Calculated properties

formula  space group  case  functional  least pitch of two waveguides at 532 nm [nm]
Sr$_3$MoO$_6$  R$\bar{3}$, #148  -  MPB, on r2SCAN with the gap of HSE06  875
Zn$_3$Al$_2$Te$_6$  C2, #5  gap: G0W0, wavelength: 532, height: 106  MPB, on r2SCAN with the gap of G0W0@r2SCAN  489
Mg$_5$SeS$_4$  I4/mmm, #139  -  MPB, on r2SCAN with the gap of HSE06  698
Zn3WN4  Pmn21  -  MPB, on r2SCAN with the gap of HSE06  578
Ba$_2$Si$_5$N$_8$  Pmn2$_1$, #31  -  MPB, on r2SCAN with the gap of HSE06  841
La$_2$ZnO$_4$  Cmce, #64  -  MPB, on r2SCAN with the gap of HSE06  839
MgGa$_2$GeN$_4$  I$\bar{4}$2m, #121  -  MPB, on r2SCAN with the gap of HSE06  757